Calculated properties

SrRu4Sn6 (I-42m), 99Ru Mössbauer spectrum by r2SCAN -> isomer shift against Ru metal (Ru) -0.51 mm/s, quadrupole coupling (Ru) 0.40 mm/s, field gradient Vzz (Ru) 5.19 ×10²¹ V/m², field gradient's asymmetry (Ru) 0.00
tetragonal RuRh4Pt5 (P4/mmm), 99Ru Mössbauer spectrum by r2SCAN -> isomer shift against Ru metal (Ru) -0.26 mm/s, quadrupole coupling (Ru) -0.06 mm/s, field gradient Vzz (Ru) -0.77 ×10²¹ V/m², field gradient's asymmetry (Ru) 0.00
Ta6RuRh (I4/mmm), 99Ru Mössbauer spectrum by r2SCAN -> isomer shift against Ru metal (Ru) 0.04 mm/s, quadrupole coupling (Ru) -0.98 mm/s, field gradient Vzz (Ru) -12.6 ×10²¹ V/m², field gradient's asymmetry (Ru) 0.00
tetragonal Zr3Ru2Zn (P4/mmm), 99Ru Mössbauer spectrum by r2SCAN -> isomer shift against Ru metal (Ru) 0.00 mm/s, quadrupole coupling (Ru) -0.07 mm/s, field gradient Vzz (Ru) -0.93 ×10²¹ V/m², field gradient's asymmetry (Ru) 0.00
ThRuSi3 (I4mm), 99Ru Mössbauer spectrum by r2SCAN -> isomer shift against Ru metal (Ru) -0.16 mm/s, quadrupole coupling (Ru) -0.42 mm/s, field gradient Vzz (Ru) -5.36 ×10²¹ V/m², field gradient's asymmetry (Ru) 0.00
tetragonal TaNb2Ru (P4/mmm), 99Ru Mössbauer spectrum by r2SCAN -> isomer shift against Ru metal (Ru) -0.02 mm/s, quadrupole coupling (Ru) -0.48 mm/s, field gradient Vzz (Ru) -6.22 ×10²¹ V/m², field gradient's asymmetry (Ru) 0.00
Y2RuCuC (P4/mmm), 99Ru Mössbauer spectrum by r2SCAN -> isomer shift against Ru metal (Ru) 0.05 mm/s, quadrupole coupling (Ru) -2.35 mm/s, field gradient Vzz (Ru) -30.4 ×10²¹ V/m², field gradient's asymmetry (Ru) 0.00
monoclinic La2Ru2Si2C (C2/m), 99Ru Mössbauer spectrum by r2SCAN -> isomer shift against Ru metal (Ru) -0.08 mm/s, quadrupole coupling (Ru) -0.22 mm/s, field gradient Vzz (Ru) -2.78 ×10²¹ V/m², field gradient's asymmetry (Ru) 0.38
cubic Ti2TcRu (Fm-3m), 99Ru Mössbauer spectrum by r2SCAN -> isomer shift against Ru metal (Ru) 0.07 mm/s, quadrupole coupling (Ru) 0.00 mm/s
orthorhombic Na2Mg2RuH8 (Pbam), 99Ru Mössbauer spectrum by r2SCAN -> isomer shift against Ru metal (Ru) -0.19 mm/s, quadrupole coupling (Ru) 0.36 mm/s, field gradient Vzz (Ru) 4.67 ×10²¹ V/m², field gradient's asymmetry (Ru) 0.41
hexagonal Hf6RuAl2 (P-62m), 99Ru Mössbauer spectrum by r2SCAN -> isomer shift against Ru metal (Ru) 0.16 mm/s, quadrupole coupling (Ru) 1.21 mm/s, field gradient Vzz (Ru) 15.7 ×10²¹ V/m², field gradient's asymmetry (Ru) 0.00
tetragonal CaRu4Ge6 (I-42m), 99Ru Mössbauer spectrum by r2SCAN -> isomer shift against Ru metal (Ru) -0.35 mm/s, quadrupole coupling (Ru) 0.52 mm/s, field gradient Vzz (Ru) 6.75 ×10²¹ V/m², field gradient's asymmetry (Ru) 0.07
tetragonal Y3Ru2Cu (P4/mmm), 99Ru Mössbauer spectrum by r2SCAN -> isomer shift against Ru metal (Ru) -0.12 mm/s, quadrupole coupling (Ru) 0.20 mm/s, field gradient Vzz (Ru) 2.61 ×10²¹ V/m², field gradient's asymmetry (Ru) 0.00
orthorhombic Bi2NiRuO8 (Cmmm), 99Ru Mössbauer spectrum by r2SCAN -> isomer shift against Ru metal (Ru) -0.15 mm/s, quadrupole coupling (Ru) 0.78 mm/s, field gradient Vzz (Ru) 10.1 ×10²¹ V/m², field gradient's asymmetry (Ru) 0.55
cubic TaMnRuIr (F-43m), 99Ru Mössbauer spectrum by r2SCAN -> isomer shift against Ru metal (Ru) -0.25 mm/s, quadrupole coupling (Ru) 0.00 mm/s
rhombohedral NiRu3Sb12 (R-3), 99Ru Mössbauer spectrum by r2SCAN+rVV10 -> isomer shift against Ru metal (Ru) -0.45 mm/s, quadrupole coupling (Ru) 0.26 mm/s, field gradient Vzz (Ru) 3.32 ×10²¹ V/m², field gradient's asymmetry (Ru) 0.10